DFT-r2SCAN gives orthorhombic Mo2DyKO8 (Pbcn) a ratio of bulk modulus to shear modulus of 1.94, a vl of 3.60 km s⁻¹, a sound velocity vT (shear mode) of 1.99 km s⁻¹, an average sound velocity of 2.22 km s⁻¹, a ΘD of 265 K and a κph,min of 0.68 W/(m K).